DFT results

NbO(AsO4) [P4/n] (carriers: electrons) was studied in HSE06 with spin-orbit coupling where it matters, over all directions, where its me* equals 0.81 m_e. zinc indium telluride (ZnIn2Te4) [I-4, no. 82] was studied in HSE06 with spin-orbit coupling where it matters, over all directions, where its me* equals 0.15 m_e. Within HSE06 with spin-orbit coupling where it matters, over all directions, BaAu2GeSe4 [I222] is found to have a me* of 0.45 m_e. Within HSE06 with spin-orbit coupling where it matters, GeAs4Se7 [P-3m1, no. 164] is found to have a me* of 0.22 m_e.